Simulation summary

Within r2SCAN+rVV10, tetragonal Sc$_{5}$CN$_{4}$ (I4/m, No. 87) is found to have an incompressibility of 204 GPa.